DFT-r2SCAN run on intermetallic Y5ZrZn4 [P4/mmm] finished: bulk modulus = 62 GPa
DFT-r2SCAN run on intermetallic KAu4In6 [P-6m2] finished: width of hyperbolic range = 0.00 eV, mean interband ε2 from 800 to 2500 nm = 73
DFT-r2SCAN run on intermetallic TiTaNb2 [P4/mmm] finished: states at Fermi level with spin-orbit coupling = 1.40 per eV per atom, cohesive energy with spin-orbit coupling = 6.17 eV/atom
DFT-r2SCAN run on beta-NiZrH [Cmcm] (remark: metallic, and in good metals electrons carry most of the heat) finished: bulk over shear modulus = 3.78, longitudinal sound speed = 5.27 km/s, transverse sound speed = 2.33 km/s, mean sound speed = 2.63 km/s, Debye temperature = 347 K, minimum lattice thermal conductivity = 1.1 W/(m K)